Relaxed structures from a DFT study of interstitial B near the interface of amorphous SiO2 on amorphous InGaZnO4

They can include metastable forms and reference structures, such as a clean host or a free molecule. Learned potentials proposed many of the starting structures, and made any amorphous part.

A periodic cell (BGa20In20O150Si35Zn20, charge +3), relaxed in HSE06:
246
Lattice="11 0 0 0 11 0 0 0 26.3236" pbc="T T T"
O 6.409 4.534 0.146
O 4.359 7.255 0.05
Si 9.83 10.315 0.104
O 10.979 0.506 0.208
O 1.736 2.105 0.233
O 4.271 2.859 0.285
O 6.65 1.899 0.423
O 8.419 0.032 0.547
Zn 0.363 5.731 0.458
Zn 8.618 2.1 0.573
O 1.563 7.466 0.622
Ga 6.506 0.115 0.772
O 9.457 6.087 0.861
O 6.883 7.764 0.913
O 3.015 10.704 1.045
O 10.269 9.172 1.155
In 5.681 6.116 1.378
In 8.828 7.74 1.777
O 8.933 3.161 2.103
O 0.788 4.707 2.136
Ga 0.944 8.582 2.106
In 2.029 1.029 2.315
O 6.02 10.69 2.454
O 4.163 5.361 2.6
Zn 4.439 9.482 2.691
Ga 10.53 3.552 2.868
Zn 2.515 4.367 2.909
O 2.661 8.463 2.951
O 0.321 1.926 3.148
O 5.874 2.745 3.142
O 0.834 10.284 3.08
O 6.71 5.648 3.24
O 10.807 7.466 3.155
Zn 7.778 2.542 3.5
O 2.937 2.588 3.533
O 8.162 8.618 3.5
O 3.523 10.969 3.639
Ga 5.398 4.412 3.709
Zn 7.426 10.328 3.828
Zn 3.551 6.99 3.87
O 8.527 0.872 4.228
In 5.135 1.128 4.153
Zn 0.459 5.899 4.165
O 5.055 8.196 4.235
Zn 6.754 7.322 4.35
Ga 2.173 9.894 4.309
O 10.195 4.398 4.536
In 10.601 0.628 4.635
O 2.345 5.666 4.609
In 9.736 8.152 4.874
Ga 2.576 2.118 5.31
O 6.252 10.812 5.334
O 4.79 4.615 5.435
O 8.263 6.838 5.448
O 1.667 0.524 5.479
O 7.241 3.129 5.466
In 8.279 4.87 5.649
O 10.478 9.819 5.668
O 2.517 8.921 5.766
O 4.305 1.904 5.942
O 0.104 6.925 6.08
Zn 5.159 9.208 6.051
O 10.08 1.815 6.325
O 1.858 3.495 6.344
Ga 3.116 4.943 6.252
In 7.941 1.224 6.392
Zn 10.865 3.587 6.385
Ga 1.702 7.604 6.702
Ga 5.579 3.493 6.771
O 6.247 7.957 7.13
O 9.534 4.795 7.32
O 2.865 6.371 7.33
In 2.066 10.467 7.371
O 4.23 10.114 7.542
O 6.168 1.832 7.607
O 6.722 4.841 7.572
Zn 10.067 9.853 7.596
O 8.202 10.527 7.558
Ga 10.14 6.532 7.698
Ga 4.574 0.904 7.751
O 4.007 3.947 7.896
Ga 7.545 8.87 8.003
O 9.249 8.071 8.05
O 2.802 1.282 8.155
O 1.504 8.593 8.28
Zn 10.371 1.621 8.412
O 8.512 2.223 8.471
Ga 2.417 3.025 8.476
Zn 5.795 6.629 8.483
O 0.346 10.965 8.468
Ga 7.941 3.987 8.72
O 0.572 3.209 8.787
O 0.46 6.074 8.885
Ga 6.859 1.452 9.439
In 2.346 6.938 9.474
O 4.352 7.616 9.511
O 5.098 0.648 9.66
O 6.932 9.088 9.731
Ga 10.807 4.582 9.774
O 6.618 3.282 9.94
Zn 4.836 4.05 9.929
O 8.978 4.945 9.92
In 4.823 9.564 9.883
Zn 0.921 9.647 10.108
O 3.142 2.989 10.261
O 6.32 6.106 10.427
O 3.527 5.519 10.604
O 2.878 10.129 10.76
O 7.693 0.726 10.887
O 10.322 10.408 10.883
In 3.118 1.116 11.078
O 1.424 7.985 11.132
In 8.385 9.715 11.073
Ga 7.963 5.847 11.266
O 9.776 2.55 11.449
O 0.575 4.955 11.391
Ga 4.814 6.694 11.373
Zn 2.395 4.238 11.581
O 8.992 7.296 11.703
Ga 10.593 0.941 11.921
In 7.752 2.603 11.926
O 1.288 1.646 12.033
O 4.803 8.494 12.037
O 5.706 2.502 12.35
In 0.172 6.908 12.408
O 7.601 4.617 12.581
Zn 10.572 3.848 12.68
In 2.727 8.903 12.799
O 7.631 9.491 12.971
O 3.608 1.135 13.114
O 4.607 5.71 13.087
O 2.232 6.852 13.409
O 9.934 0.056 13.454
O 2.507 4.164 13.502
O 5.943 0.135 13.644
Si 5.13 1.538 13.553
Zn 8.55 7.867 13.615
Ga 5.796 9.183 13.561
O 10.221 5.515 13.659
O 10.444 8.399 13.718
O 1.388 10.159 13.741
In 5.991 4.223 13.947
Si 3.162 5.62 13.928
Zn 7.907 0.18 14.026
In 1.93 2.072 14.073
O 8.249 2.107 14.07
O 10.878 2.687 14.178
Si 10.864 9.894 14.17
O 6.637 7.7 14.404
O 4.113 9.188 14.503
O 5.153 2.534 14.794
Si 9.499 2.567 15.03
Si 9.785 5.474 15.217
O 8.678 6.665 15.427
O 3.493 5.649 15.501
O 9.133 4.048 15.579
O 6.414 5.274 15.58
Si 7.026 6.718 15.649
O 10.409 10.04 15.735
O 2.061 1.977 16.041
O 0.091 5.733 16.103
Si 4.089 9.669 16.073
O 5.415 10.58 16.235
O 9.765 1.563 16.256
O 7.921 10.818 16.373
O 2.773 10.486 16.469
Si 9.536 0.021 16.669
Si 3.628 5.121 17.033
O 4.379 3.716 17.087
O 6.694 7.408 17.061
O 4.267 8.442 17.086
Si 6.529 0.193 17.203
Si 2.476 0.935 17.165
O 6.313 1.779 17.401
O 2.123 5.01 17.627
Si 0.617 5.582 17.61
Si 4.95 2.497 17.947
Si 5.299 7.491 17.879
O 3.803 1.363 18.004
O 4.507 6.099 17.98
O 0.582 7.079 18.231
O 9.885 10.773 18.212
O 1.311 0.761 18.267
O 10.624 4.615 18.45
O 6.524 10.497 18.656
Si 10.93 0.688 19.064
O 10.194 2.11 19.21
O 5.751 8.075 19.328
O 5.298 3.045 19.439
O 2.606 8.239 19.536
Si 10.343 3.626 19.686
Si 1.183 7.473 19.659
Si 5.918 9.61 19.85
O 4.416 10.006 20.33
O 3.03 3.964 20.446
O 0.194 0.069 20.529
O 9.014 4.068 20.522
O 1.432 6.118 20.483
O 0.188 8.441 20.487
Si 4.609 3.805 20.661
O 0.542 3.677 20.757
Si 3.349 8.903 20.814
O 5.175 5.315 20.864
Si 1.739 4.672 21.075
O 6.83 9.806 21.162
Si 0.624 9.752 21.337
O 4.018 7.694 21.689
O 2.208 9.663 21.677
O 4.827 2.962 22.032
Si 4.981 6.439 21.994
Si 8.709 3.975 22.09
O 6.463 6.998 22.285
O 7.407 3.089 22.379
O 1.897 4.912 22.67
Si 6.827 10.375 22.678
O 6.096 0.811 22.832
O 8.531 5.44 22.778
O 10.884 9.752 22.768
Si 6.051 2.409 22.904
O 9.954 3.362 22.93
O 8.88 8.042 22.991
O 8.396 10.644 23.036
Si 7.818 6.843 23.103
O 4.37 5.677 23.336
Si 9.454 9.499 23.409
O 6.22 9.315 23.713
Si 2.919 5.156 23.861
O 5.792 2.883 24.453
Si 10.257 3.415 24.493
O 2.9 3.699 24.646
O 7.395 6.704 24.694
O 0.186 2.109 24.792
O 2.41 6.348 24.864
O 3.376 0.895 25.025
O 9.675 9.58 25.026
O 10.726 4.809 25.144
O 8.825 3.179 25.307
O 2.984 9.105 25.284
In 6.026 8.255 25.375
Si 3.092 2.414 25.583
In 8.397 5.199 25.725
B 0.609 1.55 25.926
Si 2.809 7.563 25.872
Si 3.608 10.503 25.897
Si 5.795 3.079 26.041
O 5.242 10.223 26.082

A periodic cell (BGa20In20O150Si35Zn20, charge +2, net moment 1 μB), relaxed in HSE06:
246
Lattice="11 0 0 0 11 0 0 0 26.3236" pbc="T T T"
O 6.475 4.439 0.143
Si 9.416 10.031 0.056
O 9.917 0.517 0.218
O 7.746 9.905 0.241
O 4.553 2.641 0.256
O 6.971 1.759 0.369
O 2.006 2.443 0.436
Zn 9.028 2.121 0.521
Zn 0.282 5.877 0.566
O 1.504 7.515 0.578
Ga 6.406 0.075 0.789
O 2.461 10.688 0.871
In 5.366 5.957 1.05
O 6.748 7.444 1.037
O 9.395 6.026 1.127
O 10.068 9.056 1.21
In 8.642 7.681 1.963
Ga 0.87 8.647 2.048
O 8.953 3.183 2.132
O 0.866 4.753 2.168
In 1.963 1.033 2.327
O 6.026 10.734 2.525
O 4.346 5.331 2.673
Ga 10.566 3.587 2.842
Zn 4.558 9.398 2.825
O 2.66 8.456 2.923
Zn 2.602 4.358 2.966
O 0.761 10.265 3.127
O 0.35 1.972 3.244
O 5.933 2.779 3.161
O 10.84 7.489 3.181
Zn 7.809 2.423 3.438
O 2.992 2.56 3.54
O 3.505 10.945 3.505
O 8.086 8.536 3.743
Ga 5.572 4.443 3.841
Zn 3.57 7.02 3.912
Zn 7.367 10.284 3.942
O 6.983 5.594 3.974
In 5.065 1.175 4.12
Zn 0.518 5.926 4.149
O 8.524 0.813 4.268
O 5.078 8.165 4.324
Ga 2.183 9.863 4.257
O 10.249 4.423 4.528
O 2.404 5.651 4.585
In 10.603 0.623 4.677
In 9.848 8.213 4.883
Zn 6.784 7.345 4.962
Ga 2.553 2.144 5.314
O 6.129 10.836 5.344
O 1.696 0.525 5.449
O 4.735 4.54 5.476
In 8.332 4.871 5.452
O 7.215 3.102 5.574
O 2.582 8.947 5.755
O 10.6 9.833 5.77
O 8.595 6.887 5.879
O 4.261 1.864 5.966
O 0.203 6.934 6.045
Zn 5.023 9.276 6.064
O 1.825 3.514 6.332
Ga 3.098 4.936 6.277
In 7.925 1.26 6.428
O 10.083 1.813 6.351
Zn 10.837 3.597 6.406
Ga 1.74 7.638 6.717
Ga 5.59 3.496 6.8
O 6.246 7.926 6.987
O 9.44 4.738 7.304
O 2.911 6.397 7.325
In 1.988 10.506 7.342
O 8.178 10.479 7.436
Ga 9.969 6.57 7.498
O 4.189 10.121 7.618
O 6.111 1.822 7.662
O 6.608 4.883 7.661
Zn 10.037 9.852 7.666
Ga 4.508 0.926 7.753
O 3.959 3.931 7.925
Ga 7.532 8.838 7.943
O 2.738 1.286 8.175
O 9.238 8.107 8.227
O 1.531 8.64 8.277
Zn 10.339 1.654 8.444
Zn 5.733 6.595 8.443
O 8.467 2.212 8.476
Ga 2.377 3.032 8.508
O 0.309 10.994 8.515
Ga 7.931 4.004 8.668
O 0.38 6.144 8.737
O 0.54 3.251 8.779
In 2.294 6.928 9.448
Ga 6.779 1.474 9.467
O 4.331 7.604 9.473
O 6.857 9.107 9.642
O 5.008 0.673 9.714
Ga 10.771 4.694 9.672
In 4.752 9.569 9.832
Zn 4.812 4.061 9.9
O 8.941 4.922 9.924
O 6.603 3.299 9.956
Zn 0.898 9.645 10.103
O 3.115 2.994 10.282
O 6.293 6.121 10.438
O 3.485 5.533 10.59
O 2.841 10.111 10.788
O 7.647 0.703 10.867
O 10.281 10.358 10.901
In 8.332 9.679 10.997
In 3.125 1.107 11.073
O 1.392 7.965 11.111
O 0.534 4.978 11.323
Ga 7.932 5.832 11.251
O 9.755 2.494 11.45
Ga 4.784 6.696 11.355
Zn 2.349 4.253 11.56
O 8.964 7.281 11.693
Ga 10.574 0.897 11.921
In 7.739 2.603 11.899
O 1.272 1.599 12.028
O 4.771 8.483 12.032
O 5.703 2.482 12.357
In 0.136 6.901 12.384
Zn 10.561 3.83 12.619
O 7.595 4.609 12.582
In 2.708 8.895 12.781
O 7.592 9.482 12.908
O 3.6 1.126 13.118
O 4.583 5.694 13.07
O 2.213 6.846 13.398
O 9.922 0.034 13.472
O 2.47 4.161 13.482
Ga 5.772 9.176 13.545
Si 5.12 1.528 13.562
O 10.233 5.486 13.644
Zn 8.522 7.873 13.581
O 5.93 0.123 13.67
O 10.417 8.376 13.719
O 1.372 10.127 13.752
In 5.976 4.215 13.927
Si 3.14 5.61 13.909
Zn 7.9 0.17 13.962
In 1.911 2.061 14.055
O 8.237 2.095 14.055
O 10.866 2.685 14.149
Si 10.849 9.864 14.177
O 6.639 7.709 14.398
O 4.099 9.188 14.506
O 5.142 2.532 14.796
Si 9.492 2.553 15.006
Si 9.786 5.456 15.199
O 8.674 6.643 15.407
O 3.482 5.628 15.481
O 9.133 4.031 15.569
O 6.396 5.275 15.557
Si 7.025 6.711 15.632
O 10.403 10.007 15.743
O 2.069 1.97 16.025
O 0.085 5.725 16.099
Si 4.08 9.659 16.078
O 9.767 1.543 16.229
O 5.408 10.558 16.266
O 7.917 10.798 16.379
O 2.773 10.484 16.491
Si 9.529 0.006 16.657
Si 3.637 5.101 17.011
O 6.692 7.398 17.047
O 4.399 3.705 17.07
O 4.252 8.418 17.076
Si 6.536 0.168 17.22
Si 2.474 0.943 17.166
O 6.314 1.755 17.408
O 2.134 4.972 17.608
Si 0.627 5.54 17.597
Si 4.961 2.493 17.946
Si 5.296 7.476 17.865
O 3.794 1.379 18.015
O 4.507 6.082 17.962
O 9.881 10.763 18.199
O 1.295 0.789 18.26
O 0.595 7.01 18.271
O 10.648 4.552 18.421
O 6.554 10.48 18.679
Si 10.917 0.675 19.059
O 10.157 2.084 19.239
O 5.751 8.056 19.314
O 5.339 3.065 19.422
O 2.609 8.205 19.532
Si 10.381 3.6 19.686
Si 1.205 7.413 19.692
Si 5.931 9.581 19.86
O 4.421 9.999 20.297
O 0.181 0.029 20.507
O 3.105 3.94 20.497
O 9.106 4.13 20.549
O 0.202 8.389 20.497
O 1.476 6.077 20.551
O 0.621 3.607 20.71
Si 4.693 3.831 20.666
O 5.216 5.358 20.84
Si 3.348 8.907 20.793
Si 1.788 4.61 21.108
O 6.821 9.722 21.192
Si 0.617 9.722 21.327
O 2.207 9.674 21.644
O 4.012 7.708 21.673
O 4.999 3.013 22.032
Si 4.991 6.472 21.982
Si 8.771 3.965 22.107
O 7.607 2.885 22.308
O 6.447 7.051 22.303
O 1.922 4.771 22.721
O 10.875 9.719 22.747
Si 6.817 10.302 22.711
O 6.111 0.755 22.756
O 8.352 5.356 22.82
Si 6.199 2.344 22.855
O 8.904 7.946 22.864
O 10.081 3.521 22.963
Si 7.787 6.827 23.123
O 8.383 10.52 23.112
O 4.378 5.694 23.3
Si 9.471 9.37 23.405
O 6.118 9.337 23.779
Si 2.962 5.162 23.866
O 6.016 2.794 24.416
Si 10.277 3.741 24.532
O 7.421 6.806 24.734
O 3.145 3.786 24.755
O 2.364 6.36 24.8
O 3.287 0.93 25.019
O 0.466 2.703 25.008
O 9.72 9.261 24.998
O 10.575 5.216 25.125
O 2.846 9.125 25.171
O 8.88 3.367 25.314
Si 3.266 2.439 25.615
In 6.231 8.467 25.567
In 8.386 5.345 25.849
Si 2.721 7.608 25.782
Si 3.36 10.51 25.887
Si 6.061 2.921 26.005
B 0.736 2.59 26.296
O 4.267 7.319 26.286
O 4.959 10.241 26.278

A periodic cell (BGa20In20O150Si35Zn20, charge +1), relaxed in HSE06:
246
Lattice="11 0 0 0 11 0 0 0 26.3236" pbc="T T T"
O 4.454 2.417 0.148
O 1.879 2.575 0.119
Si 9.36 10.114 0.147
O 6.91 1.701 0.329
O 6.204 4.312 0.256
O 7.708 9.84 0.291
O 9.717 0.602 0.508
O 1.516 7.543 0.543
Zn 8.836 2.218 0.633
Ga 6.355 0.01 0.748
In 4.159 5.31 0.702
Zn 0.454 5.82 0.71
O 2.389 10.787 0.795
O 9.566 6.095 0.851
O 6.96 7.188 0.924
O 10.103 9.101 1.212
In 8.729 7.66 1.901
Ga 0.876 8.668 2.022
O 8.912 3.322 2.208
In 1.929 1.072 2.284
O 0.844 4.761 2.344
O 6.015 10.724 2.511
Zn 4.549 9.397 2.793
O 4.405 5.481 2.85
O 2.667 8.476 2.916
Ga 10.531 3.614 2.969
Zn 2.682 4.417 2.976
O 0.772 10.278 3.126
O 0.293 1.965 3.188
O 5.941 2.818 3.19
O 10.85 7.479 3.157
Zn 7.811 2.486 3.537
O 2.945 2.572 3.522
O 3.504 10.976 3.464
O 8.125 8.524 3.708
Ga 5.635 4.53 3.814
Zn 3.651 7.025 3.854
Zn 7.399 10.283 3.875
In 5.084 1.179 4.087
O 7.085 5.6 4.084
O 8.545 0.819 4.244
Zn 0.552 5.931 4.181
Ga 2.209 9.878 4.232
O 5.108 8.248 4.355
O 10.254 4.436 4.646
In 10.613 0.619 4.658
O 2.418 5.719 4.666
Zn 6.816 7.377 4.907
In 9.871 8.211 4.864
Ga 2.572 2.147 5.3
O 6.206 10.878 5.331
O 1.692 0.543 5.441
O 4.785 4.511 5.489
O 7.274 3.08 5.599
In 8.332 4.901 5.592
O 2.573 8.989 5.757
O 10.564 9.847 5.772
O 4.268 1.825 5.952
O 8.645 6.94 5.961
O 0.236 6.968 6.066
Zn 5.094 9.311 6.057
Ga 3.152 4.948 6.263
In 7.928 1.209 6.4
O 10.098 1.803 6.352
O 1.878 3.506 6.372
Zn 10.866 3.59 6.445
Ga 1.807 7.627 6.7
Ga 5.636 3.482 6.792
O 6.275 7.922 7
In 2.004 10.504 7.318
O 9.49 4.756 7.389
O 2.957 6.385 7.357
Ga 10.007 6.616 7.515
O 8.177 10.487 7.507
O 4.23 10.115 7.611
Ga 4.526 0.925 7.74
O 6.133 1.81 7.659
O 6.675 4.873 7.651
Zn 10.045 9.859 7.666
O 4.019 3.908 7.945
Ga 7.563 8.815 7.958
O 2.76 1.265 8.196
O 9.276 8.129 8.31
O 1.583 8.634 8.274
Zn 10.357 1.639 8.427
Zn 5.76 6.588 8.431
O 8.49 2.197 8.491
Ga 2.404 3.026 8.473
O 0.336 10.984 8.515
Ga 7.967 3.986 8.694
O 0.563 3.241 8.771
O 0.406 6.157 8.761
Ga 6.819 1.447 9.45
In 2.322 6.918 9.444
O 4.361 7.589 9.486
O 5.035 0.664 9.713
Ga 10.79 4.689 9.654
O 6.865 9.07 9.654
In 4.771 9.563 9.801
Zn 4.828 4.037 9.885
O 6.625 3.275 9.961
O 8.966 4.88 9.977
Zn 0.922 9.622 10.07
O 3.122 2.983 10.274
O 6.315 6.096 10.436
O 3.504 5.52 10.593
O 2.866 10.093 10.784
O 7.666 0.677 10.872
O 10.306 10.322 10.897
In 3.143 1.093 11.045
In 8.356 9.646 10.976
O 1.412 7.956 11.112
O 0.555 4.957 11.316
Ga 7.946 5.815 11.264
Ga 4.805 6.685 11.339
O 9.768 2.462 11.45
Zn 2.369 4.239 11.552
O 8.978 7.267 11.695
Ga 10.591 0.866 11.903
In 7.751 2.595 11.877
O 1.287 1.569 12.021
O 4.786 8.459 12.04
O 5.72 2.467 12.362
In 0.152 6.879 12.367
Zn 10.584 3.802 12.598
O 7.6 4.592 12.594
In 2.722 8.88 12.761
O 7.606 9.458 12.892
O 3.614 1.107 13.102
O 4.598 5.678 13.071
O 2.222 6.828 13.391
O 9.943 0.01 13.463
O 2.487 4.142 13.48
Ga 5.787 9.155 13.536
Si 5.132 1.506 13.556
O 10.233 5.459 13.621
Zn 8.54 7.859 13.579
O 5.942 0.101 13.667
O 10.436 8.349 13.715
O 1.39 10.101 13.76
Zn 7.917 0.154 13.9
In 5.979 4.193 13.923
Si 3.152 5.596 13.901
In 1.925 2.034 14.041
O 8.251 2.068 14.04
O 10.883 2.669 14.143
Si 10.865 9.839 14.17
O 6.662 7.702 14.41
O 4.116 9.173 14.5
O 5.146 2.506 14.795
Si 9.505 2.524 14.99
Si 9.793 5.421 15.175
O 8.69 6.612 15.403
O 3.486 5.631 15.476
O 9.135 4 15.553
O 6.401 5.26 15.553
Si 7.042 6.689 15.633
O 10.401 9.977 15.732
O 2.058 1.926 16.017
O 0.102 5.673 16.065
Si 4.099 9.636 16.07
O 9.776 1.513 16.214
O 5.416 10.546 16.275
O 7.919 10.776 16.4
O 2.788 10.45 16.49
Si 9.531 10.979 16.646
O 4.383 3.694 17.043
Si 3.643 5.104 17.003
O 6.722 7.369 17.056
O 4.28 8.389 17.058
Si 6.541 0.159 17.23
Si 2.484 0.908 17.159
O 6.318 1.751 17.399
O 2.142 4.995 17.608
Si 0.625 5.536 17.573
Si 4.96 2.491 17.922
Si 5.321 7.46 17.865
O 3.801 1.369 17.999
O 4.53 6.065 17.959
O 0.544 7.027 18.201
O 9.898 10.731 18.184
O 1.324 0.732 18.27
O 10.661 4.546 18.412
O 6.55 10.489 18.699
Si 10.93 0.643 19.044
O 10.197 2.067 19.181
O 5.759 8.059 19.309
O 5.332 3.087 19.387
O 2.549 8.236 19.458
Si 1.154 7.431 19.625
Si 10.402 3.571 19.663
Si 5.912 9.585 19.872
O 4.383 9.994 20.249
O 1.435 6.07 20.439
O 0.144 0.021 20.507
O 3.117 3.982 20.495
O 9.111 4.048 20.517
O 0.155 8.383 20.462
Si 4.71 3.863 20.638
O 0.628 3.592 20.706
Si 3.297 8.909 20.732
O 5.255 5.382 20.798
Si 1.775 4.64 21.066
O 6.76 9.726 21.226
Si 0.574 9.703 21.316
O 3.938 7.686 21.586
O 2.168 9.663 21.604
Si 4.976 6.505 21.925
O 5.037 3.032 21.984
Si 8.724 4.044 22.067
O 6.381 7.184 22.255
O 7.637 2.904 22.363
O 8.27 5.494 22.526
O 6.09 0.765 22.742
O 1.866 4.877 22.663
O 10.849 9.687 22.736
Si 6.202 2.351 22.845
Si 6.801 10.309 22.753
O 8.85 8 23.013
O 10.011 3.758 23.051
Si 7.705 6.875 23.094
O 8.382 10.588 23.057
O 4.365 5.704 23.226
Si 9.446 9.448 23.453
Si 2.947 5.187 23.799
O 6.192 9.37 23.889
O 5.994 2.792 24.394
O 3.148 3.698 24.507
Si 10.11 3.518 24.606
O 7.259 6.674 24.641
O 2.359 6.407 24.722
O 3.193 0.883 24.848
O 0.013 2.172 24.953
O 9.749 9.506 25.03
O 2.74 9.179 25.102
Si 3.207 2.387 25.448
O 8.771 3.64 25.463
O 0.344 4.29 25.549
In 6.152 8.294 25.627
B 0.81 2.975 25.708
Si 2.716 7.667 25.721
Si 3.298 10.54 25.818
Si 5.959 2.839 25.99
O 4.254 7.431 26.239
In 7.86 5.49 26.252
O 4.873 10.254 26.264

A periodic cell (Ga20In20O150Si35Zn20), relaxed in r2SCAN:
245
Lattice="11 0 0 0 11 0 0 0 26.3236" pbc="T T T"
O 6.436 4.423 0.111
O 7.534 9.887 0.093
Si 9.21 10.001 0.21
O 6.9 1.791 0.319
O 1.292 7.605 0.329
O 1.975 0.11 0.367
In 4.887 5.806 0.515
Zn 0.373 5.654 0.563
Ga 6.291 0.147 0.737
O 9.648 0.428 0.726
Zn 8.871 2.107 0.718
O 4.481 2.704 0.697
O 9.382 5.976 0.785
O 1.77 2.536 0.858
O 6.361 7.475 1.195
O 9.75 8.863 1.255
Zn 3.107 3.61 1.82
In 8.46 7.295 2.01
Ga 0.551 8.438 1.96
O 8.965 3.234 2.28
O 0.915 4.782 2.259
In 1.825 0.936 2.383
O 4.285 5.194 2.449
O 6.141 10.633 2.463
Zn 5.678 8.72 2.602
O 2.238 7.97 2.816
Ga 10.643 3.585 2.904
O 0.724 10.089 3.037
O 10.529 7.257 3.11
O 3.434 10.716 3.073
O 5.978 2.677 3.217
O 0.318 1.952 3.368
O 3.098 2.418 3.468
Zn 3.558 6.743 3.542
Zn 7.834 2.392 3.562
Ga 5.579 4.42 3.637
O 7.903 8.452 3.697
O 7.043 5.556 3.838
In 4.899 0.996 3.886
Ga 2.343 9.484 3.867
Zn 0.712 5.879 3.963
Zn 7.403 10.287 4.049
O 5.013 7.906 4.189
O 8.543 0.771 4.396
O 10.338 4.44 4.587
In 10.666 0.552 4.74
In 9.785 8.15 4.838
O 2.384 6.061 4.928
Zn 6.7 7.227 5.013
Ga 2.591 2.202 5.242
O 5.899 10.665 5.197
O 4.79 4.563 5.337
O 1.747 0.589 5.396
In 8.401 4.883 5.376
O 7.313 3.106 5.595
O 2.693 8.971 5.594
O 10.613 9.749 5.749
O 4.323 1.876 5.889
O 8.509 6.892 5.899
Zn 4.837 9.171 5.923
O 0.156 6.968 6.053
O 1.897 3.559 6.33
Ga 3.215 4.979 6.261
O 10.175 1.816 6.402
Zn 10.89 3.626 6.387
Ga 1.892 7.49 6.43
In 8.043 1.301 6.502
Ga 5.63 3.45 6.649
O 6.147 7.903 6.934
In 1.992 10.459 7.178
O 9.442 4.741 7.307
O 8.201 10.394 7.289
O 3.072 6.411 7.398
Ga 10.017 6.579 7.509
Ga 4.513 0.916 7.606
O 6.159 1.766 7.617
O 6.582 4.879 7.607
Zn 10.063 9.75 7.639
O 4.201 10.102 7.589
O 4.039 3.899 7.85
Ga 7.489 8.795 7.852
O 2.748 1.258 8.14
O 1.548 8.581 8.061
Zn 5.616 6.557 8.338
O 9.191 8.071 8.266
Zn 10.404 1.631 8.439
Ga 2.402 3.03 8.391
O 8.51 2.218 8.503
O 0.327 10.937 8.462
Ga 7.955 4.04 8.592
O 0.39 6.114 8.749
O 0.563 3.235 8.772
In 2.284 6.988 9.349
Ga 6.751 1.5 9.446
O 4.35 7.638 9.48
O 6.855 9.17 9.557
O 4.995 0.724 9.7
Ga 10.776 4.663 9.677
In 4.748 9.62 9.734
Zn 4.819 4.119 9.797
O 6.609 3.335 9.914
O 8.94 4.917 9.919
Zn 0.919 9.695 9.998
O 3.117 3.057 10.199
O 6.298 6.145 10.405
O 3.484 5.573 10.549
O 2.827 10.143 10.738
O 7.65 0.748 10.859
In 8.351 9.708 10.895
O 10.303 10.407 10.866
In 3.141 1.156 10.959
O 1.37 8.031 11.04
Ga 7.939 5.88 11.203
O 0.522 5.011 11.336
Ga 4.781 6.753 11.291
O 9.789 2.575 11.437
Zn 2.354 4.289 11.495
O 8.993 7.314 11.675
In 7.759 2.699 11.814
Ga 10.59 0.955 11.866
O 1.291 1.649 11.971
O 4.78 8.54 12.004
O 5.729 2.56 12.338
In 0.151 6.956 12.353
O 7.652 4.684 12.584
Zn 10.566 3.915 12.653
In 2.712 8.979 12.701
O 7.603 9.527 12.826
O 3.619 1.151 13.036
O 4.591 5.76 13.049
O 9.938 0.108 13.44
O 2.472 4.213 13.429
O 2.217 6.917 13.351
Si 5.122 1.578 13.515
Zn 8.531 7.938 13.541
Ga 5.775 9.241 13.491
O 5.952 0.181 13.635
O 10.359 5.568 13.75
O 10.422 8.447 13.71
O 1.388 10.207 13.739
Zn 7.926 0.247 13.786
In 5.979 4.259 13.882
Si 3.136 5.667 13.864
In 1.931 2.094 13.994
O 8.232 2.158 14.027
O 10.873 2.733 14.144
Si 10.861 9.941 14.159
O 6.646 7.782 14.352
O 4.099 9.278 14.472
O 5.098 2.574 14.762
Si 9.484 2.615 14.985
Si 9.794 5.528 15.267
O 8.661 6.713 15.401
O 9.111 4.092 15.547
O 6.375 5.34 15.518
O 3.424 5.688 15.457
Si 7.005 6.779 15.591
O 10.436 10.107 15.735
O 2.095 2.098 15.982
Si 4.075 9.761 16.039
O 9.76 1.636 16.237
O 5.423 10.632 16.245
O 10.964 5.767 16.344
O 7.945 10.843 16.402
O 2.779 10.613 16.457
Si 9.549 0.093 16.659
O 4.456 3.804 17.025
Si 3.612 5.157 16.984
O 6.636 7.473 16.997
Si 2.493 1.076 17.137
O 4.198 8.521 17.053
Si 6.557 0.248 17.192
O 6.347 1.844 17.354
O 2.131 4.927 17.612
Si 0.626 5.484 17.782
Si 5.246 7.57 17.83
Si 5.007 2.596 17.914
O 4.444 6.179 17.935
O 3.821 1.495 17.989
O 1.307 0.954 18.236
O 9.918 10.878 18.206
O 0.676 6.899 18.559
O 10.719 4.487 18.683
O 6.554 10.596 18.672
Si 10.986 0.712 19.109
O 5.736 8.163 19.262
O 5.415 3.18 19.379
O 10.242 2.078 19.549
O 2.672 8.186 19.679
Si 5.917 9.683 19.834
Si 10.477 3.597 20.008
Si 1.326 7.324 19.957
O 4.404 10.126 20.251
O 0.338 10.905 20.449
O 3.175 3.877 20.53
Si 4.776 3.898 20.665
O 5.191 5.462 20.824
O 0.295 8.284 20.753
O 9.195 4.129 20.89
O 1.704 6.065 20.896
Si 3.438 8.986 20.868
O 0.729 3.65 21.018
O 6.801 9.789 21.175
Si 1.995 4.553 21.391
Si 0.7 9.699 21.439
O 4.301 7.899 21.7
O 2.292 9.687 21.774
O 5.169 3.102 22.007
Si 5.176 6.581 21.991
O 6.741 6.955 22.19
Si 8.903 3.926 22.468
O 7.661 2.949 22.73
Si 6.79 10.325 22.719
O 6.114 0.794 22.805
O 10.891 9.847 22.811
Si 6.169 2.383 23.027
O 2.377 4.583 22.974
O 9.027 7.965 23.111
O 8.357 10.521 23.12
O 10.23 3.385 23.187
O 8.548 5.344 23.282
Si 7.878 6.865 23.299
O 4.604 5.947 23.374
Si 9.51 9.473 23.523
O 6.064 9.301 23.715
Si 3.174 5.504 24.066
O 2.296 6.868 24.309
O 5.725 2.759 24.534
Si 10.657 3.383 24.752
O 7.295 6.864 24.84
O 3.05 1.132 24.883
O 0.526 2.007 24.96
O 2.673 9.361 24.986
O 9.792 9.541 25.101
O 0.351 4.716 25.251
O 9.193 3.26 25.521
O 3.537 4.89 25.512
Si 2.517 7.843 25.573
In 6.027 8.504 25.571
In 8.268 5.115 25.675
Si 3.259 10.695 25.656
Si 1.8 1.633 25.853
Si 5.776 2.914 26.147
O 4.059 7.622 26.18
O 4.77 10.436 26.208
